Calculated properties

Crystal & Case & Functional & Remark & Bond distance R(Zn–C) [angstrom] & Bond length between adsorbate Zn and surface Si [angstrom] & Bond length between adsorbate Zn and surface Ti [angstrom] & Vertical offset Δz from the highest non-H atom of the pre-adsorption surface [angstrom] \\
\hline
bare C54-TiSi2(001) & Zn atom (bonded to 2 C, and to 2 Si and 2 Ti of the surface) of intact adsorbed ZnMe2, coverage 0.64 per nm² & r2SCAN+rVV10 & the thin slab distorts; the surface is metastable, as it has a lower form & 2.03 & 2.43 & 2.77 & 1.7 \\